First-principles data

We ran AMSET without the carriers' screening of phonons (r2SCAN's bands fitted to HSE06's, with spin-orbit coupling) on 2H-NiBaO3 (temperature: 600, bands: hse06, carriers: electrons, doping: 19) and found that its AMSET electron drift mobility at T = 600 K is 1 cm² V⁻¹ s⁻¹, its AMSET electron mobility along the second-best axis at 600 K is 0.0 cm² V⁻¹ s⁻¹, its polar optical phonon (POP) fraction of intrinsic electron scattering at 600 K is 99 %, its 1/τ_POP (electrons, pure crystal, 600 K) is 947.9 per ps, its electron mobility at n = 10¹⁹ cm⁻³ and 600 K (AMSET) is 1 cm² V⁻¹ s⁻¹ and its electrical conductivity at an electron concentration of 10¹⁹ cm⁻³ and 600 K (AMSET) is 1 S/cm.
When Tl3InTeSe3 (space group Cm) (temperature: 600, bands: hse06, carriers: electrons, doping: 19) is calculated with AMSET without the carriers' screening of phonons (r2SCAN's bands fitted to HSE06's, with spin-orbit coupling), the AMSET electron drift mobility at T = 600 K is 40 cm² V⁻¹ s⁻¹, the AMSET electron mobility along the second-best axis at 600 K is 40 cm² V⁻¹ s⁻¹, the polar optical phonon (POP) fraction of intrinsic electron scattering at 600 K is 98 %, the 1/τ_POP (electrons, pure crystal, 600 K) is 155.4 per ps, the electron mobility at n = 10¹⁹ cm⁻³ and 600 K (AMSET) is 36 cm² V⁻¹ s⁻¹ and the electrical conductivity at an electron concentration of 10¹⁹ cm⁻³ and 600 K (AMSET) is 57 S/cm.
When Ba2GeAs2P2 (space group I212121) (temperature: 600, carriers: electrons, doping: 19) is calculated with AMSET, without screening, in r2SCAN with spin-orbit coupling, the AMSET electron drift mobility at T = 600 K is 6 cm² V⁻¹ s⁻¹, the AMSET-predicted Seebeck coefficient α at 600 K for 10¹⁹ cm⁻³ electron doping is -504 uV/K and the peak n-type thermoelectric power factor S²σ at 600 K from AMSET is 12.5 μW/(cm K²).
We ran AMSET without the carriers' screening of phonons (r2SCAN's bands fitted to HSE06's, with spin-orbit coupling) on TaCu3Po4 (space group P-43m) (temperature: 600, bands: hse06, carriers: electrons, doping: 19) and found that its AMSET electron drift mobility at T = 600 K is 34 cm² V⁻¹ s⁻¹, its AMSET electron mobility along the second-best axis at 600 K is 34 cm² V⁻¹ s⁻¹, its polar optical phonon (POP) fraction of intrinsic electron scattering at 600 K is 79 %, its 1/τ_POP (electrons, pure crystal, 600 K) is 34.2 per ps, its electron mobility at n = 10¹⁹ cm⁻³ and 600 K (AMSET) is 25 cm² V⁻¹ s⁻¹ and its electrical conductivity at an electron concentration of 10¹⁹ cm⁻³ and 600 K (AMSET) is 40 S/cm.
When InNaSb2 (space group P-421m) (temperature: 600, bands: hse06, carriers: electrons, doping: 19) is calculated with AMSET without the carriers' screening of phonons (r2SCAN's bands fitted to HSE06's, with spin-orbit coupling), the AMSET electron drift mobility at T = 600 K is 127 cm² V⁻¹ s⁻¹, the AMSET electron mobility along the second-best axis at 600 K is 102 cm² V⁻¹ s⁻¹, the polar optical phonon (POP) fraction of intrinsic electron scattering at 600 K is 95 %, the 1/τ_POP (electrons, pure crystal, 600 K) is 40.9 per ps, the electron mobility at n = 10¹⁹ cm⁻³ and 600 K (AMSET) is 104 cm² V⁻¹ s⁻¹ and the electrical conductivity at an electron concentration of 10¹⁹ cm⁻³ and 600 K (AMSET) is 167 S/cm.
When InScSe2 (space group R-3m) (temperature: 600, bands: hse06, carriers: electrons, doping: 19) is calculated with AMSET without the carriers' screening of phonons (r2SCAN's bands fitted to HSE06's, with spin-orbit coupling), the AMSET electron drift mobility at T = 600 K is 9 cm² V⁻¹ s⁻¹, the AMSET electron mobility along the second-best axis at 600 K is 9 cm² V⁻¹ s⁻¹, the polar optical phonon (POP) fraction of intrinsic electron scattering at 600 K is 96 %, the 1/τ_POP (electrons, pure crystal, 600 K) is 253.4 per ps, the electron mobility at n = 10¹⁹ cm⁻³ and 600 K (AMSET) is 9 cm² V⁻¹ s⁻¹ and the electrical conductivity at an electron concentration of 10¹⁹ cm⁻³ and 600 K (AMSET) is 15 S/cm.
When SnGaCuTe4 (space group I-4) (temperature: 600, bands: hse06, carriers: electrons, doping: 19) is calculated with AMSET without the carriers' screening of phonons (r2SCAN's bands fitted to HSE06's, with spin-orbit coupling), the AMSET electron drift mobility at T = 600 K is 80 cm² V⁻¹ s⁻¹, the AMSET electron mobility along the second-best axis at 600 K is 93 cm² V⁻¹ s⁻¹, the polar optical phonon (POP) fraction of intrinsic electron scattering at 600 K is 96 %, the 1/τ_POP (electrons, pure crystal, 600 K) is 42.0 per ps, the electron mobility at n = 10¹⁹ cm⁻³ and 600 K (AMSET) is 62 cm² V⁻¹ s⁻¹ and the electrical conductivity at an electron concentration of 10¹⁹ cm⁻³ and 600 K (AMSET) is 100 S/cm.
We ran AMSET without the carriers' screening of phonons (r2SCAN's bands fitted to HSE06's, with spin-orbit coupling) on GaCuGeTe4 (space group I-4) (temperature: 600, bands: hse06, carriers: electrons, doping: 19) and found that its AMSET electron drift mobility at T = 600 K is 78 cm² V⁻¹ s⁻¹, its AMSET electron mobility along the second-best axis at 600 K is 85 cm² V⁻¹ s⁻¹, its polar optical phonon (POP) fraction of intrinsic electron scattering at 600 K is 97 %, its 1/τ_POP (electrons, pure crystal, 600 K) is 37.9 per ps, its electron mobility at n = 10¹⁹ cm⁻³ and 600 K (AMSET) is 59 cm² V⁻¹ s⁻¹ and its electrical conductivity at an electron concentration of 10¹⁹ cm⁻³ and 600 K (AMSET) is 95 S/cm.
We ran AMSET without the carriers' screening of phonons (r2SCAN's bands fitted to HSE06's, with spin-orbit coupling) on In3CuSe5 (space group P1) and found that its AMSET electron drift mobility at T = 600 K is 194 cm² V⁻¹ s⁻¹, its peak n-type thermoelectric power factor S²σ at 600 K from AMSET is 5.4 μW/(cm K²), its AMSET-predicted Seebeck coefficient α at 600 K for 10¹⁹ cm⁻³ electron doping is -153 uV/K, its ZT at optimal n-type doping (T = 600 K, assumed κL) is 0.27, its AMSET electron mobility along the second-best axis at 600 K is 199 cm² V⁻¹ s⁻¹ and its 1/τ_POP (electrons, pure crystal, 600 K) is 58.2 per ps.
When InNaSb3As (space group Pnma) (temperature: 600, bands: hse06, carriers: electrons, doping: 19) is calculated with AMSET without the carriers' screening of phonons (r2SCAN's bands fitted to HSE06's, with spin-orbit coupling), the AMSET electron drift mobility at T = 600 K is 31 cm² V⁻¹ s⁻¹, the AMSET electron mobility along the second-best axis at 600 K is 33 cm² V⁻¹ s⁻¹, the polar optical phonon (POP) fraction of intrinsic electron scattering at 600 K is 89 %, the 1/τ_POP (electrons, pure crystal, 600 K) is 100.3 per ps, the electron mobility at n = 10¹⁹ cm⁻³ and 600 K (AMSET) is 28 cm² V⁻¹ s⁻¹ and the electrical conductivity at an electron concentration of 10¹⁹ cm⁻³ and 600 K (AMSET) is 44 S/cm.
When InCdAgS3 (space group Cm) is calculated with AMSET without the carriers' screening of phonons (r2SCAN's bands fitted to HSE06's, with spin-orbit coupling), the AMSET electron drift mobility at T = 600 K is 101 cm² V⁻¹ s⁻¹, the peak n-type thermoelectric power factor S²σ at 600 K from AMSET is 4.1 μW/(cm K²), the AMSET-predicted Seebeck coefficient α at 600 K for 10¹⁹ cm⁻³ electron doping is -177 uV/K, the ZT at optimal n-type doping (T = 600 K, assumed κL) is 0.20, the AMSET electron mobility along the second-best axis at 600 K is 100 cm² V⁻¹ s⁻¹ and the 1/τ_POP (electrons, pure crystal, 600 K) is 85.9 per ps.
When Lu4C3 (space group I-43d) (temperature: 600, bands: hse06, carriers: electrons, doping: 19) is calculated with AMSET without the carriers' screening of phonons (r2SCAN's bands fitted to HSE06's, with spin-orbit coupling), the AMSET electron drift mobility at T = 600 K is 39 cm² V⁻¹ s⁻¹, the AMSET electron mobility along the second-best axis at 600 K is 39 cm² V⁻¹ s⁻¹, the polar optical phonon (POP) fraction of intrinsic electron scattering at 600 K is 93 %, the 1/τ_POP (electrons, pure crystal, 600 K) is 102.3 per ps, the electron mobility at n = 10¹⁹ cm⁻³ and 600 K (AMSET) is 36 cm² V⁻¹ s⁻¹ and the electrical conductivity at an electron concentration of 10¹⁹ cm⁻³ and 600 K (AMSET) is 58 S/cm.
We ran AMSET without the carriers' screening of phonons (r2SCAN's bands fitted to HSE06's, with spin-orbit coupling) on Sr4BiAsO (space group I4mm) and found that its AMSET electron drift mobility at T = 600 K is 24 cm² V⁻¹ s⁻¹, its peak n-type thermoelectric power factor S²σ at 600 K from AMSET is 3.3 μW/(cm K²), its AMSET-predicted Seebeck coefficient α at 600 K for 10¹⁹ cm⁻³ electron doping is -251 uV/K, its ZT at optimal n-type doping (T = 600 K, assumed κL) is 0.15, its AMSET electron mobility along the second-best axis at 600 K is 32 cm² V⁻¹ s⁻¹ and its 1/τ_POP (electrons, pure crystal, 600 K) is 220.2 per ps.
We ran AMSET without the carriers' screening of phonons (r2SCAN's bands fitted to HSE06's, with spin-orbit coupling) on GaInTl2Te4 (space group P4/nbm) (temperature: 600, bands: hse06, carriers: electrons, doping: 19) and found that its AMSET electron drift mobility at T = 600 K is 21 cm² V⁻¹ s⁻¹, its AMSET electron mobility along the second-best axis at 600 K is 19 cm² V⁻¹ s⁻¹, its polar optical phonon (POP) fraction of intrinsic electron scattering at 600 K is 97 %, its 1/τ_POP (electrons, pure crystal, 600 K) is 195.8 per ps, its electron mobility at n = 10¹⁹ cm⁻³ and 600 K (AMSET) is 21 cm² V⁻¹ s⁻¹ and its electrical conductivity at an electron concentration of 10¹⁹ cm⁻³ and 600 K (AMSET) is 33 S/cm.
When NaLiAg6Ni2Pd2O12 (space group R3) (temperature: 600, bands: hse06, carriers: electrons, doping: 19) is calculated with AMSET without the carriers' screening of phonons (r2SCAN's bands fitted to HSE06's, with spin-orbit coupling), the AMSET electron drift mobility at T = 600 K is 31 cm² V⁻¹ s⁻¹, the AMSET electron mobility along the second-best axis at 600 K is 44 cm² V⁻¹ s⁻¹, the polar optical phonon (POP) fraction of intrinsic electron scattering at 600 K is 80 %, the 1/τ_POP (electrons, pure crystal, 600 K) is 39.9 per ps, the electron mobility at n = 10¹⁹ cm⁻³ and 600 K (AMSET) is 22 cm² V⁻¹ s⁻¹ and the electrical conductivity at an electron concentration of 10¹⁹ cm⁻³ and 600 K (AMSET) is 35 S/cm.
When MgCu2SiTe4 (space group I-42m) (temperature: 600, bands: hse06, carriers: electrons, doping: 19) is calculated with AMSET without the carriers' screening of phonons (r2SCAN's bands fitted to HSE06's, with spin-orbit coupling), the AMSET electron drift mobility at T = 600 K is 87 cm² V⁻¹ s⁻¹, the AMSET electron mobility along the second-best axis at 600 K is 98 cm² V⁻¹ s⁻¹, the polar optical phonon (POP) fraction of intrinsic electron scattering at 600 K is 83 %, the 1/τ_POP (electrons, pure crystal, 600 K) is 38.0 per ps, the electron mobility at n = 10¹⁹ cm⁻³ and 600 K (AMSET) is 57 cm² V⁻¹ s⁻¹ and the electrical conductivity at an electron concentration of 10¹⁹ cm⁻³ and 600 K (AMSET) is 91 S/cm.
We ran AMSET without the carriers' screening of phonons (r2SCAN's bands fitted to HSE06's, with spin-orbit coupling) on BiAuK2 (space group Cmcm) (temperature: 600, bands: hse06, carriers: electrons, doping: 19) and found that its AMSET electron drift mobility at T = 600 K is 20 cm² V⁻¹ s⁻¹, its AMSET electron mobility along the second-best axis at 600 K is 8 cm² V⁻¹ s⁻¹, its polar optical phonon (POP) fraction of intrinsic electron scattering at 600 K is 98 %, its 1/τ_POP (electrons, pure crystal, 600 K) is 206.4 per ps, its electron mobility at n = 10¹⁹ cm⁻³ and 600 K (AMSET) is 19 cm² V⁻¹ s⁻¹ and its electrical conductivity at an electron concentration of 10¹⁹ cm⁻³ and 600 K (AMSET) is 30 S/cm.
When AlSiP3 (space group Pnma) (temperature: 600, bands: hse06, carriers: electrons, doping: 19) is calculated with AMSET without the carriers' screening of phonons (r2SCAN's bands fitted to HSE06's, with spin-orbit coupling), the AMSET electron drift mobility at T = 600 K is 123 cm² V⁻¹ s⁻¹, the AMSET electron mobility along the second-best axis at 600 K is 101 cm² V⁻¹ s⁻¹, the polar optical phonon (POP) fraction of intrinsic electron scattering at 600 K is 99 %, the 1/τ_POP (electrons, pure crystal, 600 K) is 43.6 per ps, the electron mobility at n = 10¹⁹ cm⁻³ and 600 K (AMSET) is 97 cm² V⁻¹ s⁻¹ and the electrical conductivity at an electron concentration of 10¹⁹ cm⁻³ and 600 K (AMSET) is 156 S/cm.
We ran AMSET without the carriers' screening of phonons (r2SCAN's bands fitted to HSE06's, with spin-orbit coupling) on PdCs2C2 (space group P-3m1) (temperature: 600, bands: hse06, carriers: electrons, doping: 19) and found that its AMSET electron drift mobility at T = 600 K is 5 cm² V⁻¹ s⁻¹, its AMSET electron mobility along the second-best axis at 600 K is 2 cm² V⁻¹ s⁻¹, its polar optical phonon (POP) fraction of intrinsic electron scattering at 600 K is 97 %, its 1/τ_POP (electrons, pure crystal, 600 K) is 582.5 per ps, its electron mobility at n = 10¹⁹ cm⁻³ and 600 K (AMSET) is 4 cm² V⁻¹ s⁻¹ and its electrical conductivity at an electron concentration of 10¹⁹ cm⁻³ and 600 K (AMSET) is 7 S/cm.
We ran AMSET without the carriers' screening of phonons (r2SCAN's bands fitted to HSE06's, with spin-orbit coupling) on KLaSn3Te5 (space group R3m) (temperature: 600, bands: hse06, carriers: electrons, doping: 19) and found that its AMSET electron drift mobility at T = 600 K is 10 cm² V⁻¹ s⁻¹, its AMSET electron mobility along the second-best axis at 600 K is 15 cm² V⁻¹ s⁻¹, its polar optical phonon (POP) fraction of intrinsic electron scattering at 600 K is 90 %, its 1/τ_POP (electrons, pure crystal, 600 K) is 219.1 per ps, its electron mobility at n = 10¹⁹ cm⁻³ and 600 K (AMSET) is 10 cm² V⁻¹ s⁻¹ and its electrical conductivity at an electron concentration of 10¹⁹ cm⁻³ and 600 K (AMSET) is 16 S/cm.
When SnGeS2 (space group Cmcm) is calculated with AMSET without the carriers' screening of phonons (r2SCAN's bands fitted to HSE06's, with spin-orbit coupling), the AMSET electron drift mobility at T = 600 K is 23 cm² V⁻¹ s⁻¹, the peak n-type thermoelectric power factor S²σ at 600 K from AMSET is 11.7 μW/(cm K²), the AMSET-predicted Seebeck coefficient α at 600 K for 10¹⁹ cm⁻³ electron doping is -355 uV/K, the ZT at optimal n-type doping (T = 600 K, assumed κL) is 0.46, the AMSET electron mobility along the second-best axis at 600 K is 30 cm² V⁻¹ s⁻¹ and the 1/τ_POP (electrons, pure crystal, 600 K) is 234.2 per ps.
When Pt4SrAs6 (space group R-3) (temperature: 600, bands: hse06, carriers: electrons, doping: 19) is calculated with AMSET without the carriers' screening of phonons (r2SCAN's bands fitted to HSE06's, with spin-orbit coupling), the AMSET electron drift mobility at T = 600 K is 158 cm² V⁻¹ s⁻¹, the AMSET electron mobility along the second-best axis at 600 K is 166 cm² V⁻¹ s⁻¹, the polar optical phonon (POP) fraction of intrinsic electron scattering at 600 K is 93 %, the 1/τ_POP (electrons, pure crystal, 600 K) is 29.3 per ps, the electron mobility at n = 10¹⁹ cm⁻³ and 600 K (AMSET) is 129 cm² V⁻¹ s⁻¹ and the electrical conductivity at an electron concentration of 10¹⁹ cm⁻³ and 600 K (AMSET) is 207 S/cm.
We ran AMSET without the carriers' screening of phonons (r2SCAN's bands fitted to HSE06's, with spin-orbit coupling) on ZrCuTlSe3 (space group Cmcm) (temperature: 600, bands: hse06, carriers: electrons, doping: 19) and found that its AMSET electron drift mobility at T = 600 K is 7 cm² V⁻¹ s⁻¹, its AMSET electron mobility along the second-best axis at 600 K is 1 cm² V⁻¹ s⁻¹, its polar optical phonon (POP) fraction of intrinsic electron scattering at 600 K is 98 %, its 1/τ_POP (electrons, pure crystal, 600 K) is 345.3 per ps, its electron mobility at n = 10¹⁹ cm⁻³ and 600 K (AMSET) is 7 cm² V⁻¹ s⁻¹ and its electrical conductivity at an electron concentration of 10¹⁹ cm⁻³ and 600 K (AMSET) is 11 S/cm.
When InBiSe3 (space group R3m) is calculated with AMSET without the carriers' screening of phonons (r2SCAN's bands fitted to HSE06's, with spin-orbit coupling), the AMSET electron drift mobility at T = 600 K is 34 cm² V⁻¹ s⁻¹, the AMSET-predicted Seebeck coefficient α at 600 K for 10¹⁹ cm⁻³ electron doping is -229 uV/K, the AMSET electron mobility along the second-best axis at 600 K is 40 cm² V⁻¹ s⁻¹, the 1/τ_POP (electrons, pure crystal, 600 K) is 136.4 per ps, the polar optical phonon (POP) fraction of intrinsic electron scattering at 600 K is 88 % and the AMSET n-type PF_best/PF_worst at 600 K and the optimal doping for the best axis is 14.0.
We ran AMSET without the carriers' screening of phonons (r2SCAN's bands fitted to HSE06's, with spin-orbit coupling) on AlInTl2Te4 (space group P4/nbm) (temperature: 600, bands: hse06, carriers: electrons, doping: 19) and found that its AMSET electron drift mobility at T = 600 K is 13 cm² V⁻¹ s⁻¹, its AMSET electron mobility along the second-best axis at 600 K is 11 cm² V⁻¹ s⁻¹, its polar optical phonon (POP) fraction of intrinsic electron scattering at 600 K is 96 %, its 1/τ_POP (electrons, pure crystal, 600 K) is 252.7 per ps, its electron mobility at n = 10¹⁹ cm⁻³ and 600 K (AMSET) is 13 cm² V⁻¹ s⁻¹ and its electrical conductivity at an electron concentration of 10¹⁹ cm⁻³ and 600 K (AMSET) is 20 S/cm.
When Cd4MgTe5 (space group I-4m2) is calculated with AMSET without the carriers' screening of phonons (r2SCAN's bands fitted to HSE06's, with spin-orbit coupling), the AMSET electron drift mobility at T = 600 K is 169 cm² V⁻¹ s⁻¹, the peak n-type thermoelectric power factor S²σ at 600 K from AMSET is 4.2 μW/(cm K²), the AMSET-predicted Seebeck coefficient α at 600 K for 10¹⁹ cm⁻³ electron doping is -145 uV/K, the ZT at optimal n-type doping (T = 600 K, assumed κL) is 0.21, the AMSET electron mobility along the second-best axis at 600 K is 175 cm² V⁻¹ s⁻¹ and the 1/τ_POP (electrons, pure crystal, 600 K) is 72.7 per ps.
When ScCuSrTe3 (space group Cmcm) (temperature: 600, bands: hse06, carriers: electrons, doping: 19) is calculated with AMSET without the carriers' screening of phonons (r2SCAN's bands fitted to HSE06's, with spin-orbit coupling), the AMSET electron drift mobility at T = 600 K is 17 cm² V⁻¹ s⁻¹, the AMSET electron mobility along the second-best axis at 600 K is 10 cm² V⁻¹ s⁻¹, the polar optical phonon (POP) fraction of intrinsic electron scattering at 600 K is 99 %, the 1/τ_POP (electrons, pure crystal, 600 K) is 185.8 per ps, the electron mobility at n = 10¹⁹ cm⁻³ and 600 K (AMSET) is 16 cm² V⁻¹ s⁻¹ and the electrical conductivity at an electron concentration of 10¹⁹ cm⁻³ and 600 K (AMSET) is 25 S/cm.
We ran AMSET without the carriers' screening of phonons (r2SCAN's bands fitted to HSE06's, with spin-orbit coupling) on Ca2Pb (space group Pnma) (temperature: 600, bands: hse06, carriers: electrons, doping: 19) and found that its AMSET electron drift mobility at T = 600 K is 50 cm² V⁻¹ s⁻¹, its AMSET electron mobility along the second-best axis at 600 K is 48 cm² V⁻¹ s⁻¹, its polar optical phonon (POP) fraction of intrinsic electron scattering at 600 K is 93 %, its 1/τ_POP (electrons, pure crystal, 600 K) is 78.5 per ps, its electron mobility at n = 10¹⁹ cm⁻³ and 600 K (AMSET) is 46 cm² V⁻¹ s⁻¹ and its electrical conductivity at an electron concentration of 10¹⁹ cm⁻³ and 600 K (AMSET) is 85 S/cm.
When Y4C3 (space group I-43d) is calculated with AMSET without the carriers' screening of phonons (r2SCAN's bands fitted to HSE06's, with spin-orbit coupling), the AMSET electron drift mobility at T = 600 K is 28 cm² V⁻¹ s⁻¹, the peak n-type thermoelectric power factor S²σ at 600 K from AMSET is 9.1 μW/(cm K²), the AMSET-predicted Seebeck coefficient α at 600 K for 10¹⁹ cm⁻³ electron doping is -332 uV/K, the ZT at optimal n-type doping (T = 600 K, assumed κL) is 0.41, the AMSET electron mobility along the second-best axis at 600 K is 28 cm² V⁻¹ s⁻¹ and the 1/τ_POP (electrons, pure crystal, 600 K) is 128.8 per ps.
When Cd2BiSbI4 (space group R3m) (temperature: 600, bands: hse06, carriers: electrons, doping: 19) is calculated with AMSET without the carriers' screening of phonons (r2SCAN's bands fitted to HSE06's, with spin-orbit coupling), the AMSET electron drift mobility at T = 600 K is 13 cm² V⁻¹ s⁻¹, the AMSET electron mobility along the second-best axis at 600 K is 18 cm² V⁻¹ s⁻¹, the polar optical phonon (POP) fraction of intrinsic electron scattering at 600 K is 86 %, the 1/τ_POP (electrons, pure crystal, 600 K) is 189.3 per ps, the electron mobility at n = 10¹⁹ cm⁻³ and 600 K (AMSET) is 11 cm² V⁻¹ s⁻¹ and the electrical conductivity at an electron concentration of 10¹⁹ cm⁻³ and 600 K (AMSET) is 18 S/cm.
When InRbAs4 (space group C2) (temperature: 600, bands: hse06, carriers: electrons, doping: 19) is calculated with AMSET without the carriers' screening of phonons (r2SCAN's bands fitted to HSE06's, with spin-orbit coupling), the AMSET electron drift mobility at T = 600 K is 16 cm² V⁻¹ s⁻¹, the AMSET electron mobility along the second-best axis at 600 K is 16 cm² V⁻¹ s⁻¹, the polar optical phonon (POP) fraction of intrinsic electron scattering at 600 K is 90 %, the 1/τ_POP (electrons, pure crystal, 600 K) is 146.1 per ps, the electron mobility at n = 10¹⁹ cm⁻³ and 600 K (AMSET) is 14 cm² V⁻¹ s⁻¹ and the electrical conductivity at an electron concentration of 10¹⁹ cm⁻³ and 600 K (AMSET) is 22 S/cm.
When BaSe3 (space group P-421m) (temperature: 600, bands: hse06, carriers: electrons, doping: 19) is calculated with AMSET without the carriers' screening of phonons (r2SCAN's bands fitted to HSE06's, with spin-orbit coupling), the AMSET electron drift mobility at T = 600 K is 11 cm² V⁻¹ s⁻¹, the AMSET electron mobility along the second-best axis at 600 K is 12 cm² V⁻¹ s⁻¹, the polar optical phonon (POP) fraction of intrinsic electron scattering at 600 K is 98 %, the 1/τ_POP (electrons, pure crystal, 600 K) is 253.5 per ps, the electron mobility at n = 10¹⁹ cm⁻³ and 600 K (AMSET) is 10 cm² V⁻¹ s⁻¹ and the electrical conductivity at an electron concentration of 10¹⁹ cm⁻³ and 600 K (AMSET) is 16 S/cm.